r2SCAN gives BaSrCu2P2 (P-3m1) an interband imaginary permittivity ε″ at 3 eV of 11 and an interband imaginary permittivity ε″ at 5 eV of 6.0.

r2SCAN gives Ag3AuIn (Pnma) a N(EF) with SOC of 0.32 per eV per atom.

r2SCAN predicts that ZrNi2Pd (P4/mmm) has a R at λ = 450 nm of 62 %, a R at λ = 550 nm of 66 %, a R at λ = 633 nm of 65 % and a R at λ = 650 nm of 64 %.

r2SCAN predicts that the 99Ru Mössbauer resonance in VRuRhIr (Pmmm) has a ruthenium isomer shift referenced to metallic ruthenium of -0.02 mm/s, a Ru quadrupole interaction eQV_zz of 0.09 mm/s, a ruthenium electric field gradient (Vzz) of 1.11 ×10²¹ V/m² and a ηQ(Ru) of 0.89.

r2SCAN predicts that CaZn5Al7 (Imm2) has a N_3d(EF) of Ca in states/(eV·Ca atom) of 0.33, a N_3d(EF) of Zn in states/(eV·Zn atom) of 0.017 and a N_3p(EF) of Al in states/(eV·Al atom) of 0.28.

r2SCAN predicts that Dy3Si2O6Cl5 (C2/m) has an electron DOS effective mass of 3.0 m₀, a CB effective density of states at 300 K of 1.3e+20 cm⁻³, a ΔE to next CB of 0.22 eV, a hole effective mass of 5.2 m₀, a m*_DOS,h of 5.5 m₀ and a NV (300 K) of 3.2e+20 cm⁻³.

r2SCAN predicts that Rb3Cd4F12 (Im-3m) has a dNN(Cd–F) of 2.18 Å and a dNN(Rb–F) of 2.96 Å.

r2SCAN predicts that MgHf6Zr (Amm2) has an unscreened intraband plasma energy of 2.30 eV, a lowest principal unscreened plasma frequency of 2.05 eV, a first (lowest) plasmon energy of 15.75 eV, a solar absorptivity of the opaque material of 41 %, a daylight transmission at 10 nm thickness of 22 % and a bandwidth of hyperbolic dispersion of 0.00 eV.

r2SCAN predicts that Sc4Zn3Si (R-3m) has a R at λ = 450 nm of 49 %, a R at λ = 550 nm of 51 %, a R at λ = 633 nm of 53 % and a R at λ = 650 nm of 53 %.

r2SCAN predicts that V3SnN (Cmcm) has a dNN(V–N) of 2.00 Å and a dNN(V–Sn) of 2.78 Å.

r2SCAN predicts that Pd3Au2Zn (Cmmm) has a L* of 82, an a* value of 0.00, a b* of 5 and a C*ab of 5.

r²SCAN+U shifted to the HSE06 gap predicts that Sr2InMoO6 (P2_1/c) has a long-wavelength refractive index of 2.16, an electronic dielectric constant of 4.66, a n at 589 nm of 2.35, a long-wavelength birefringence of 0.052, a birefringence at 589 nm of 0.030 and a direct optical absorption onset E_onset at 1 μm⁻¹ of 1.93 eV.

r2SCAN predicts that PbIn2PuO8 (Cmmm) has a ΔE_hull of 70 meV per atom, an E_coh of 4.64 eV per atom, a ρ of 8.27 g/cm3 and a formation enthalpy with spin-orbit coupling of -1.859 eV per atom.

r²SCAN+SOC predicts that KTlSe (P21/m) has a valence-band spin-splitting energy of 0.00 meV, a spin-splitting coefficient αVB of 0.00 eV Å, a conduction-band spin splitting of 0.00 meV and a spin-splitting coefficient αCB of 0.00 eV Å.

r2SCAN gives TiNbFe2 (P4/mmm) an E_form of -0.07 eV per atom.

r2SCAN gives Ca3Ti2O7 (I4/mmm) a ratio of bulk modulus to shear modulus of 1.72, a longitudinal speed of sound of 8.85 km/s, a transverse speed of sound of 5.07 km/s, a Debye velocity of 5.63 km/s, a ΘD of 732 K and a lower limit of lattice thermal conductivity of 2.0 W/(m·K).